Simulation summary

Crystal  Case  Functional  Formation energy [eV]
alpha-YAl3  neutral vacancy on the yttrium sublattice (VY), in the aluminum-rich limit, using a cell of 24 atoms  r²SCAN  1.67